Compound & Space group & Functional & Volume per atom [A^3/atom] \\
\hline
rhombohedral C5 Hf1 Mo2 Si2 & No. 160 & r2SCAN & 12.4 \\
orthorhombic Hf2 Mg1 O5 & No. 63 & MACE-MPA-0 (machine-learned potential) & 13.6 \\